Simulation summary

According to rev-vdW-DF2//r²SCAN+rVV10, the reaction GeH4(g) → GeH3* + H* (dissociative adsorption) at two neighbouring atoms of a step's edge (bare Si and bare Si) on otherwise H-covered Si(001)-(2×1) with SB steps (nonrebonded) (4.73 nm² supercell) (remark: r2SCAN+rVV10 missed its lab check on barriers; a spin crossing wasn't calculated) has a transition-state energy relative to the adsorbed state of -0.08 eV, a TS energy vs. separated reactants of -0.29 eV, an activation energy of the reverse reaction of 2.12 eV and an energetic span δE, max(Ej − Ei) with state j after state i of 0.00 eV.